Task: estimate the rev-vdW-DF2 result for CH2C(O)CHCHCHC adsorbed on Rh(211).
Answer: shortest bond from adsorbate C to surface Rh 2.09 Å, shortest bond from adsorbate O to surface Rh 2.03 Å, longest C-C bond length within the adsorbate 1.49 Å and C-O bond length within the adsorbate 1.32 Å